Simulation summary

| Crystal | Theory | Result |
|---|---|---|
| Ag–Ta bimetal interface | r2SCAN | excess energy per unit interface area 0.917 J/m2; work of separation W_sep 2.56 J/m2 |
| Hf–BAs(110) interface | r2SCAN | areal energy density of the interface -1.19 J/m2 |
| TaGe2–Si(111) interface | r2SCAN | areal energy density of the interface 1.23 J/m2 |
| Sb–InAlAs2(001) interface | r2SCAN | areal energy density of the interface 0.484 J/m2 |
| Y–InAs(001) interface | r2SCAN | areal energy density of the interface -3.17 J/m2 |
| Tb–Ga2AsP(001) interface | r2SCAN | areal energy density of the interface -3.96 J/m2 |
| Tb on InGaP2(001) | r2SCAN | areal energy density of the interface -3.66 J/m2 |
| V–CdS(0001) interface | r2SCAN | areal energy density of the interface -0.540 J/m2 |
| Ti2AlC–GaAs(001) interface | r2SCAN | areal energy density of the interface -0.149 J/m2 |
| Ti5Ge3–Ge(111) interface | r2SCAN | areal energy density of the interface 1.05 J/m2 |
| Os–ZnSe(001) interface | r2SCAN | areal energy density of the interface 2.36 J/m2 |
| CoSi–InAlP2(001) interface | r2SCAN | areal energy density of the interface 1.77 J/m2 |
| Cu–ZnS(001) interface | r2SCAN | areal energy density of the interface 1.05 J/m2 |
| Ir–Ga2AsSb(110) interface | r2SCAN | areal energy density of the interface 0.785 J/m2 |
| Sr–GaP(110) interface | r2SCAN | areal energy density of the interface -1.52 J/m2 |
| LaSi on ZnTe(001) | r2SCAN | areal energy density of the interface -0.893 J/m2 |